Within optB88-vdW//rev-vdW-DF2, adsorbed H₂ on Mo(110) with preadsorbed Cl at 8.9 atoms/nm² (slab cell with a surface area of 1.12 nm²) (remark: a rough estimate, and no saddle) is found to have an energy to press the molecule through the layer, relative to the gas of 0.53 eV.